DFT results

crystal & system & functional & remark & oxygen-17 quadrupolar coupling C_Q [MHz] & η (EFG) \\
\hline
am-InGaZnO$_{4}$ & O atom (of a hydroxyl; neighbours Ga at 1.92 Å (which has 4 O), In at 2.22 Å (6 O); H at 0.975 Å; 0.97 Å from the defect) at interstitial H (charge -1; as a hydroxyl; nearest metals Ga at 2.4 Å, Zn at 2.7 Å, In at 2.7 Å, Ga at 2.9 Å and Ga at 3.0 Å) & HSE06 on r²SCAN geometries & such values missed their lab check; a learned potential made the glass; metals trap two of the electrons, and in HSE06 such forms are almost never as stable as charge +1; includes a lasting rearrangement of the glass; the sign means little, as η is near 1 & -5.72 & 0.92 \\